First-principles data

When CsNdCuTe₃ (No. 160) is calculated with r2SCAN meta-GGA, the transparency bandwidth above the lowest plasmon energy is 0.18 eV, the energy width of the hyperbolic regime is 0.14 eV, the C*ab is 11, the L* is 55, the a* (redness/greenness) is -3 and the b* is -11.